First-principles data

Q: What does PET-OMat-S (machine-learned potential) give for monoclinic tantalum titanium vanadium carbide (Ta2TiVC3) (Cm, monoclinic)?
A: The mean atomic volume is 11.8 Å³ per atom.

Q: What does r2SCAN give for trigonal barium strontium titanium oxide (BaSr2Ti3O9) (P-3m1, trigonal) (uniaxial [11-20] strain of +0.8%)?
A: The mean atomic volume is 12.3 Å³ per atom.